Simulation summary

* amorphous InGaZnO<sub>4</sub> quenched at 3 K/ps, Zn atom (bonded to 5 O at 2.02 to 2.10 Å), defect-free, quenched sample 3: LAK on r²SCAN geometries (remark: such values missed their lab check; a learned potential made the glass) C_Q (e²qQ/h) of ⁶⁷Zn 14.8 MHz